{"compound": "Ir(111), with a quarter layer of O in fcc hollows (2×2)", "system": "surface Ir atom (bonded to 9 Ir, and to 2 C of the adsorbate; 1.0 Å below the adsorbate-free surface's top heavy atom) beside intact adsorbed CpH, coverage 0.98 per nm²", "method": "PBEsol ΔSCF on r²SCAN+rVV10 geometries", "remark": "its lab check passed, but had no case like this; a bond of the surface opens", "core-level Ir 4f7/2 binding energy (from the Fermi level, calibrated to one measured line) [eV]": 60.49, "core-level Ir 4f7/2 binding-energy shift (relative to the substrate's own line) [eV]": -0.32}